Computed values

DFT (PBE) gives the (0001) hexagonal diamond silicon surface [P6₃/mmc] (12.7 Å thick hydrogen-passivated film) an electron affinity of 3.82 eV.
PET-MAD-S 1.6 (machine-learned potential) gives SnGeSi8C10 [Pm] a bulk modulus of 198 GPa.
WC predicts that Mn substituting for Ti in C14 Laves phase TiFe2 [P63/mmc] (25% Mn) (remark: doubtful) has a density of states within about 0.4 eV of the Fermi level of 1.025 states/eV per atom, a spin polarisation near the Fermi level of 0.94 %, a net spin moment of the cell of 15.06 μB and a largest spin moment on one atom of 3.263 μB.
optB86b-vdW predicts that P₂TaV [Imm2] has a computed band gap of 0.00 eV.
PBE+D3(BJ) predicts that a sheet of Y2C2IBr [Cm] (1 layer) has a formation energy of -1.13 eV/atom.
MACE-MPA-0 (machine-learned potential) gives Sn2HfGeN4 [Cm] a bulk modulus of 67 GPa.
DFT (PBE) gives L12 NbRu₃ a density of states within about 0.2 eV of the Fermi level of 1.146 states/eV per atom and a mean Fermi velocity of 4.772 10⁵ m/s.
HSE06@PBE predicts that a free-standing 2D crystal of tin monoxide (SnO) [Pmn2₁] (layer count 3) has a computed smallest direct gap of 2.870 eV. When bulk SnO (P4/nmm) is measured, the smallest direct gap is 2.27 eV.